Computed values

1. Sr2CuRhO6 [I4/m, tetragonal], at 300 K: DFT (r2SCAN) heat-carrier mean free path (median) 6.3 nm, median velocity of the phonons responsible for heat conduction 2.5 km s⁻¹, median τ of heat-carrying phonons 2.5 ps
2. Na2MgGeO4 [Pc, monoclinic], at 300 K: DFT (r2SCAN) heat-carrier mean free path (median) 54 nm, median velocity of the phonons responsible for heat conduction 3.2 km s⁻¹, median τ of heat-carrying phonons 14 ps
3. Cs3Na2SnP3 [Cmce, orthorhombic], at 300 K: r2SCAN+rVV10 heat-carrier mean free path (median) 27 nm, median velocity of the phonons responsible for heat conduction 1.7 km s⁻¹, median τ of heat-carrying phonons 13 ps
4. CsMnF4 [P4/n], at 300 K: r2SCAN+U heat-carrier mean free path (median) 1.1 nm, median velocity of the phonons responsible for heat conduction 1.7 km s⁻¹, median τ of heat-carrying phonons 0.68 ps
5. low-temperature lithium arsenate, at 600 K: DFT (r2SCAN) heat-carrier mean free path (median) 19 nm, median velocity of the phonons responsible for heat conduction 3.3 km s⁻¹, median τ of heat-carrying phonons 5.6 ps
6. Nd3RuO7 [Amm2, orthorhombic], at 300 K: DFT (r2SCAN) heat-carrier mean free path (median) 6.0 nm, median velocity of the phonons responsible for heat conduction 2.7 km s⁻¹, median τ of heat-carrying phonons 2.1 ps
7. Rb2YPuO6 [Fm-3m], at 300 K: DFT (r2SCAN) heat-carrier mean free path (median) 30 nm, median velocity of the phonons responsible for heat conduction 2.5 km s⁻¹, median τ of heat-carrying phonons 12 ps
8. CaFe2(P2O7)2 [P-1, triclinic], at 300 K: r2SCAN+U heat-carrier mean free path (median) 8.8 nm, median velocity of the phonons responsible for heat conduction 3.3 km s⁻¹, median τ of heat-carrying phonons 2.7 ps
9. NaBa3TaS6 [R-3c, rhombohedral], at 300 K: r2SCAN+rVV10 heat-carrier mean free path (median) 35 nm, median velocity of the phonons responsible for heat conduction 2.2 km s⁻¹, median τ of heat-carrying phonons 15 ps
10. Sr2SiTe2Se2 [P21/m, monoclinic], at 300 K: r2SCAN+rVV10 heat-carrier mean free path (median) 4.1 nm, median velocity of the phonons responsible for heat conduction 1.5 km s⁻¹, median τ of heat-carrying phonons 2.8 ps
11. NaP4N7 [C2/c, monoclinic], at 600 K: DFT (r2SCAN) heat-carrier mean free path (median) 31 nm, median velocity of the phonons responsible for heat conduction 4.6 km s⁻¹, median τ of heat-carrying phonons 6.1 ps
12. Cu2SnSeS2 [Cmc21, orthorhombic], at 300 K: DFT (r2SCAN) heat-carrier mean free path (median) 140 nm, median velocity of the phonons responsible for heat conduction 2.1 km s⁻¹, median τ of heat-carrying phonons 60 ps